Simulation summary

According to r²SCAN+rVV10, the etch reaction ScF3(s) + 2 CF3COOH(g) → ScF(CF3COO)2(g) + 2 HF(g) of crystalline ScF₃ (Pm-3m) has an overall reaction energy per atom removed of 3.29 eV.